DFT results

Calculations on the reaction Zr(CH3O)(MeCp)* → Zr(MeCp)* + CH3O* on Al-terminated D023-ZrAl3(110) with rev-vdW-DF2 yield a transition-state Zr–O bond length for the bond being broken of 3.01 Å, an absolute value of the transition-state imaginary frequency, frozen slab of 161 1/cm, a net charge on the adsorbate at the saddle point (Bader partitioning) of -0.23 e and a zero-point energy contribution to the forward activation barrier of -0.03 eV.